Q: What does r2SCAN meta-GGA give for LuCoH₆ (R3̄m) (+2.25% (0001) biaxial strain) (remark: without LO-TO splitting)?
A: The maximum zone-center phonon frequency (no LO-TO splitting) is 2060 cm^-1.

Task: estimate the DFT (PBEsol) result for Ca₅Mg (P6̄m2).
Answer: formation enthalpy 0.03 eV atom⁻¹

Task: estimate the r2SCAN meta-GGA result for Pd₂AuCu (P4/mmm).
Answer: phonon-limited in-plane resistivity ρ_ab at 300 K 2.909 μΩ-cm, c-axis resistivity due to electron-phonon scattering at 300 K 3.404 μΩ-cm, electron-phonon coupling parameter 0.134 and electronic mean free path ℓ at 300 K 37.87 nm

Q: What does GW (G0W0 from r²SCAN) give for CdVO₃ (Cmcm)?
A: The calculated energy gap is 1.80 eV.

Q: What does BEEF-vdW give for LaSeO₃F (P2₁/m)?
A: The cell volume per atom is 20.2 Å^3/atom.

Task: estimate the DFT (PBEsol) result for CaZnAg₄ (F4̄3m).
Answer: free-carrier plasma energy averaged over all directions 5.562 eV, ρ_0λ averaged over transport directions 11.42 10⁻¹⁶ Ω m², Poisson's ratio (Voigt–Reuss–Hill average) 0.393, longitudinal sound velocity v_l (polycrystalline) 3.666 km/s, shear sound speed (polycrystalline) 1.540 km/s and θ_D^el 193.5 K

Q: What does PBEsol+SOC give for InAl₃AsBi₃ (Amm2) (in the InAl₃AsSb₃ lattice)?
A: The lowest ω_opt(Γ) (< 0 if imaginary) is 19.75 cm^-1.

Q: What does DFT (PBEsol) give for ZrCu₂Sn (P6₃/mmc)?
A: The elastic stiffness coefficient c33 is 191.1 GPa, the elastic stiffness coefficient c44 is 66.09 GPa, the Poisson's ratio (Voigt–Reuss–Hill average) is 0.322, the longitudinal sound velocity v_l (polycrystalline) is 4.891 km/s, the shear sound speed (polycrystalline) is 2.506 km/s and the θ_D^el is 328.5 K.